loss of one O atom from adsorbed MoO2Cl2 to the Mo(321) surface, leaving MoOCl2* and O*, at an oxygen precoverage of 10.8 atoms per nm², lateral cell area: 1.11 nm² / rev-vdW-DF2 (remark: the barrier may be far too high, as the path may not begin at the reactant's lowest pose; the saddle has no imaginary mode on a rigid slab; the layer rearranges into a higher form than its reference, and a lower one may exist; an earlier saddle may be higher) / Mo-O bond length in the transition state (breaking bond): 3.22 angstrom / net Bader charge of the adsorbate at the transition state: -2.19 e / E_ZPE(TS) − E_ZPE(IS): -0.01 eV